Simulation summary

clean (111) surface of platinum, MoCl5 adsorbed on a full inhibitor layer of pyridine (bound by pyridine → C5H4N* + ½ H2; 4.2 per nm²), less one molecule per cell,, 1.67 nm² periodic slab model by r2SCAN+rVV10 (remark: the inhibitors move aside, over an unknown barrier) → nearest-neighbour distance from the molecule's Cl to surface Pt 2.35 Å, nearest-neighbour distance from the molecule's Mo to surface Pt 2.51 Å, h(Mo) of the precursor above the uppermost heavy atom of the unperturbed layer -1.8 Å, total Bader charge of the adsorbed molecule -0.87 e